Computed values

a shorted capacitor of polar (Pca21) Hf0.5Zr0.5O2 (001) between O-ended IrO2(100) electrodes, 8 cation planes thick, ordered alloy, rutile IrO2 strained to fit the film, abrupt single-domain model, polarization counted from cubic fluorite, with 1 O added for each outermost cation at its top interface, polarized away from the top interface, at the interface that the polarization points away from by r²SCAN+rVV10 (remark: not checked against measurements; the film became distorted at an interface; the film reconstructed here) -> areal density of O-O bonds 3.8 per nm², shortest length of O-O bonds 1.44 Å, mean length of O-O bonds 1.45 Å